First-principles data

formula & symmetry & method & ΔHf [eV per atom] \\
\hline
ScFe2Al10 & Cmcm & DFT (PBE) & -0.33 \\